Simulation summary

1. WC-type NbN (P-6m2), (11-20) surface, 10.3 Å film: DFT-r2SCAN workfunction 4.11 eV; vs observed: NbN (phase not stated): work function = 3.92 eV
2. Sn2Pt2S7Se (Cm), sheet, 1 layer: PBE+D3(BJ) cleavage energy E_cl 0.37 J/m2
3. yttrium scandium fluoride YScF6 (Fm-3m): DFT-PBEsol formation enthalpy -4.05 eV per atom
4. zinc blende CdTe (F-43m): revPBE+D3(BJ) isotropic shear modulus μ (Hill approximation) 12.56 GPa, VRH Young's modulus 34.36 GPa, C11 52.85 GPa, C12 38.84 GPa, C44 18.55 GPa, Voigt-Reuss-Hill Poisson ratio ν_VRH 0.368; vs observed: shear modulus = 14.2 GPa, Young's modulus = 36.5 GPa (polycrystal, 298 K, hot-pressed), C11 = 53.5 GPa (300 K), C12 = 36.81 GPa (zincblende, 298 K), C44 = 20.4 GPa (cubic), Poisson's ratio = 0.41 (zincblende)
5. ordered LiCl0.5Br0.5 (P3m1): DFT-r2SCAN calculated widest gap in the density of states around E_F 5.856 eV, calculated highest occupied to lowest unoccupied eigenvalue gap 5.856 eV
6. (110)-oriented intermetallic NbNi2In surface (P4/mmm), 4.4 Å film: DFT-PBEsol (remark: doubtful) N(E) within ~0.2 eV of E_F 0.443 states/eV per atom
7. Ti2CN (Imm2), O_N, 25% O: DFT (LDA) N(E) within ~0.4 eV of E_F 0.640 states/eV per atom
8. (11-20)-oriented Sm-type Li surface, 4.6 Å film: DFT-r2SCAN workfunction 2.96 eV; vs observed: Li (bcc, Im-3m): work function = 2.93 eV (298 K)